Crystal, Symmetry, Method, Formation energy referenced to the I-4 phases of In4AlSb5 and In4AlBi5 [meV per atom]
In4AlBi3Sb2, C2, DFT (r2SCAN), 2.434